First-principles data

crystal, symmetry, system, functional, calculated smallest direct gap [eV], experiment
2H-zinc selenide, -, +3% biaxial strain in the (0001) plane, HSE06@PBE, 2.163, "unstrained ZnSe (wurtzite, P63mc): band gap = 2.8 eV"
alpha-potassium carbonate, "P63/mmc, No. 194", "+3% uniaxial strain along [0001], other dimensions held", HSE06@PBE, 4.929, -